With r2SCAN+rVV10, we obtain for C12H8CaN2O6 in P2_1/c, #14 a distance to the next valence band of 0.00 eV.